Computed values

* surface step Mo(C<sub>6</sub>H<sub>6</sub>)<sub>2</sub>* → Mo(C<sub>6</sub>H<sub>6</sub>)* + C<sub>6</sub>H<sub>6</sub>* on Si-terminated tetragonal MoSi<sub>2</sub>(112) with a preadsorbed Cl coverage of 6.1 nm⁻², 1.65 nm² cell: RPBE//rev-vdW-DF2 (remark: the barrier may be too high, as the path starts above the reactants' lowest state; the surface itself rearranges; the layer rearranges into a higher form than its reference, and a lower one may exist; the search may have missed a lower arrangement of the layer; may include a further rebuilding of the surface; the clean surface's value is doubtful; only an estimate, as no saddle converged) energy of the transition state less that on the clean surface, both relative to the gas 1.25 eV
* HCl* dissociation step to Cl* + H* on RhAl(110), Al/Rh termination, 6.9 Cl per nm² precoverage, 1.01 nm² cell: rev-vdW-DF2 (remark: this method missed its lab check on clean surfaces' barriers; the clean surface's value is doubtful) energy of the transition state less that on the clean surface, both relative to the gas 0.14 eV
* the reaction Ti(CH3)2Cp2* → Ti(CH3)Cp2* + CH3* on Si-terminated C54-TiSi2(111) precovered with 13.2 H per nm², 1.82 nm² cell: rev-vdW-DF2 (remark: this method missed its lab check on clean surfaces' barriers; the layer has a lower arrangement that the search missed; the surface itself rearranges; counts from the reactant's rearranged layer; the top may be too high, as its layer is in a higher form than the reactant's; the search may have missed a lower arrangement of the layer; may include a further rebuilding of the surface; only an estimate, as no saddle converged) energy of the transition state less that on the clean surface, both relative to the gas 0.74 eV
* reaction SiH4* → SiH3* + H* on Si-terminated MnP-type RhSi(011) (axes b < a < c) precovered with 4.4 CH2CHCH2 per nm², 1.58 nm² cell: r2SCAN+rVV10//rev-vdW-DF2 (remark: the same calculation in rev-vdW-DF2 missed its lab check on clean surfaces' barriers; the saddle has no imaginary mode on a rigid slab; the saddle is mainly another motion than the bond's breaking; it binds differently on the clean surface) energy of the transition state less that on the clean surface, both relative to the gas 0.86 eV
* the reaction SiH2Cl2* → SiHCl2* + H* on Si-terminated CoSi2(111) precovered with 1.8 PF3 per nm², 1.12 nm² cell: rev-vdW-DF2 (remark: this method missed its lab check on clean surfaces' barriers; the clean surface's value is doubtful) energy of the transition state less that on the clean surface, both relative to the gas 0.17 eV
* the reaction Al(N(CH3)2)3* → Al(N(CH3)2)2* + N(CH3)2* on Al/Sc-terminated Al3Sc(111) precovered with 5.4 I per nm², 2.03 nm² cell: RPBE//rev-vdW-DF2 (remark: it binds differently on the clean surface) energy of the transition state less that on the clean surface, both relative to the gas 1.70 eV
* NH<sub>3</sub>* → NH<sub>2</sub>* + H* on Rh(211) already carrying 9.4 × 10¹⁴ NH/cm², 1.07 nm² cell: RPBE//rev-vdW-DF2 (remark: it binds differently on the clean surface) energy of the transition state less that on the clean surface, both relative to the gas 0.98 eV
* MoCl<sub>5</sub>* + Al* → MoCl<sub>4</sub>* + AlCl* on Mo(321) (5.4 Al/nm² precoverage), 1.11 nm² cell: RPBE//rev-vdW-DF2 (remark: the clean surface was searched harder than the layer; the top lies below the separated reactants or products) energy of the transition state less that on the clean surface, both relative to the gas 1.85 eV
* reaction HCHO* → CH<sub>2</sub>* + O* on Ru(0001) precovered with 0.6 p-cymene per nm², 1.59 nm² cell, cymene: p-cymene: r2SCAN+rVV10//rev-vdW-DF2 (remark: the same calculation in rev-vdW-DF2 missed its lab check on clean surfaces' barriers; the clean surface's cell may differ in width) energy of the transition state less that on the clean surface, both relative to the gas 0.06 eV
* formation of SiH<sub>3</sub>SiH<sub>2</sub>SiH<sub>2</sub>* and H* from Si<sub>3</sub>H<sub>8</sub>* on the Ni/Si-terminated NiSi(111) slab with Cl preadsorbed at an areal density of 6.9 nm⁻², 1.16 nm² cell: r2SCAN+rVV10//rev-vdW-DF2 (remark: the same calculation in rev-vdW-DF2 missed its lab check on clean surfaces' barriers; it binds differently on the clean surface) energy of the transition state less that on the clean surface, both relative to the gas 0.48 eV
* reaction SiHCl<sub>3</sub>* → SiCl<sub>3</sub>* + H* on Si-terminated Mo<sub>3</sub>Si(110) precovered with 3.0 CO per nm², 1.35 nm² cell: r2SCAN+rVV10//rev-vdW-DF2 (remark: the same calculation in rev-vdW-DF2 missed its lab check on clean surfaces' barriers; the clean surface's value is doubtful) energy of the transition state less that on the clean surface, both relative to the gas 0.02 eV
* reaction IrCp(CO)2* → Ir(cyclo[CCHCHCHCH])(CO)2* + H* on Ir(111) precovered with 5.6 NH per nm², 1.61 nm² cell: r2SCAN+rVV10//rev-vdW-DF2 (remark: the same calculation in rev-vdW-DF2 missed its lab check on clean surfaces' barriers; the layer has a lower arrangement that the search missed; counts from the reactant's rearranged layer; the top may be too high, as its layer is in a higher form than the reactant's; the search may have missed a lower arrangement of the layer; it binds differently on the clean surface) energy of the transition state less that on the clean surface, both relative to the gas 1.98 eV
* reaction Si<sub>3</sub>H<sub>8</sub>* → SiH<sub>3</sub>SiH<sub>2</sub>SiH<sub>2</sub>* + H* on Si-terminated NiSi<sub>2</sub>(111) precovered with 1.7 PF<sub>3</sub> per nm², 1.15 nm² cell: rev-vdW-DF2 (remark: this method missed its lab check on clean surfaces' barriers; only an estimate, as no saddle converged; it binds differently on the clean surface) energy of the transition state less that on the clean surface, both relative to the gas -0.10 eV
* surface reaction SiH<sub>2</sub>Cl<sub>2</sub>* → SiH<sub>2</sub>Cl* + Cl* over CoSi(100) (Co/Si termination) at an acac coverage of 2.6 per nm², 1.56 nm² cell, acac: acetylacetonate: r2SCAN+rVV10//rev-vdW-DF2 (remark: the same calculation in rev-vdW-DF2 missed its lab check on clean surfaces' barriers; the barrier may be too low, as DFT didn't follow the whole path; the slab's lower magnetic state isn't used; it binds differently on the clean surface; the clean surface's cell may differ in width) energy of the transition state less that on the clean surface, both relative to the gas 1.67 eV
* reaction H2* → 2 H* on Si-terminated PtSi(011) (axes b < a < c) precovered with 12.7 Pt per nm², 1.58 nm² cell: r2SCAN+rVV10//rev-vdW-DF2 (remark: the same calculation in rev-vdW-DF2 missed its lab check on clean surfaces' barriers; the layer has a lower arrangement that the search missed; the surface itself rearranges; counts from the reactant's rearranged layer; the layer is metastable; the clean surface was searched harder than the layer; it binds differently on the clean surface) energy of the transition state less that on the clean surface, both relative to the gas -0.58 eV
* reaction WOF<sub>4</sub>* → WOF<sub>3</sub>* + F* on Si-terminated tetragonal WSi<sub>2</sub>(112) precovered with 4.8 CH<sub>3</sub> per nm², 1.24 nm² cell: optB88-vdW//rev-vdW-DF2 (remark: the same calculation in rev-vdW-DF2 missed its lab check on clean surfaces' barriers; the layer rearranges into a higher form than its reference, and a lower one may exist; it binds differently on the clean surface; the clean surface's value is doubtful) energy of the transition state less that on the clean surface, both relative to the gas 1.27 eV